G0W0@r²SCAN, before the exciton gives Ba2CaP2 (space group Cmcm) a calculated G₀W₀ quasiparticle gap (excitonic effects neglected) of 1.65 eV.